Formula, Symmetry, Functional, Remark, E_form [eV/atom]
InBi2Te4, Pbam, OFR2, doubtful: it includes the strain energy of another functional's geometry, -0.17